{"formula": "CsTa3O6", "sg": "P63/mcm", "xc": "DFT-r2SCAN", "formation energy from the elements [eV/atom]": -2.63}
{"formula": "ordered Sn0.5Si0.5O2", "sg": "Cmcm", "xc": "DFT-PBEsol", "bulk modulus B [GPa]": 107}
{"formula": "Nb12O29", "sg": "C2/m", "case": "(20-1) surface", "xc": "DFT-r2SCAN", "WF [eV]": 3.50}
{"formula": "Cs2W2O7", "sg": "P21/c", "xc": "DFT-HSE06", "computed band gap [eV]": 4.05}
{"formula": "Bi3NbMoO8Cl4", "sg": "P21/m", "xc": "r2SCAN+rVV10", "magnetic moment [μB per atom]": 0.00}
{"formula": "(321) Ni3CuAl4 surface", "sg": "Im-3m", "case": "non-spin-polarized", "xc": "DFT-r2SCAN", "E_surf [J/m²]": 1.85}
{"formula": "NiIrSb", "sg": "P63/mmc", "xc": "DFT-r2SCAN", "formation energy from the elements [eV/atom]": 0.11}
{"formula": "ordered Sn0.5Si0.5Se2", "sg": "I-4", "xc": "DFT-r2SCAN", "magnetic moment [μB per atom]": 0.00}